Computed values

Formula  Space group  Functional  Frequency of the highest optical mode at q = 0 neglecting LO–TO splitting [1/cm]
Al6Zr5C9  R-3m, No. 166  r2SCAN  790
Y3O2  P63/mmc, No. 194  r2SCAN  439
Ag2Ru2O7  Fd-3m  r2SCAN  749